Computed values

## clean (-111)-oriented monoclinic ZrO2 surface, surface Zr atom (bonded to 6 O, and to N of the adsorbate; 0.8 Å below the adsorbate-free surface's top heavy atom) beside intact adsorbed SiMe2(NMe2)2, coverage 0.75 per nm²
r²SCAN ΔSCF on r²SCAN+rVV10 geometries results
remark: its lab check passed, but had no case like this; less sure for a transition metal in a compound
zirconium 3d5/2 core-electron binding energy shift (ΔCEBE) from the same level in the substrate: -0.14 eV
Zr 3d5/2 initial-state shift vs. the substrate line: -0.17 eV
final-state component of the Zr 3d5/2 CLS (referenced to the substrate line): 0.03 eV